First-principles data

NiSn(101̄0) slab (space group P6₃/mmc), non-spin-polarized
functional: r2SCAN
WF: 4.38 eV